a Si dangling bond (backed by three O) near the interface of SiO2 on Si0.5Ge0.5(001) strained to Si, 3.6 Å into the amorphous SiO2 from interface 2, total charge 0, reaction: Si-H + NH3 → Si-NH2 + H2 by RPBE (remark: one path at one site in one model; the products have a lower arrangement; not checked against measurements) => energy of the final state relative to the neutral passivated site alone and NH3 in the gas 0.35 eV